Simulation summary

Calculations on the NaTaO₃–Ba₀.₅Pb₀.₅Hf₀.₂₅Ge₀.₇₅O₃ heterointerface, strained to LaGaO₃ (001) with a dielectric-dependent hybrid with spin–orbit coupling (remark: this method failed a lab check: barrier for electrons) yield an electron barrier from the first layer into the second of -0.143 eV.